formula; symmetry; theory; largest atom-resolved magnetic moment [Bohr magnetons]; volume magnetization μ_0M [T]; energy gain of the FM state over the most stable alternative spin configuration [meV per magnetic atom]
Mn2NaO12Pb2V3; I41/acd; r2SCAN+U; 4.20; 0.00; -1